Crystal  Symmetry  Functional  Volume [Å³ per atom]
AgZnCdGaTe4  Pm  DFT-r2SCAN  31.4
PdFeTe2  P-3m1, trigonal  DFT-r2SCAN  21.5
Sc4C2F3  P-3m1, trigonal  rVV10  13.2
RuCo2Ni  P-6m2  SevenNet-l3i5 (machine-learned potential)  11.9
HfTi3S8  R-3m, rhombohedral  DFT-PBEsol  19.5
La5NO2Se2S2  C2/m, monoclinic  DFT-PBEsol  22.1
Ba3In2As2P2  Cm, monoclinic  DFT-r2SCAN  31.0
Ta2Mo2C3  C2/m  DFT-r2SCAN  11.9
Ti2VSn2S10  C2/m, monoclinic  rVV10  21.1
Pt4S3Se5  Pm, monoclinic  rVV10  20.9
Cu5Zn4Sn  P4/mmm, tetragonal  DFT-PBEsol  13.4
Ta3Os  P4/mmm  LAK  17.6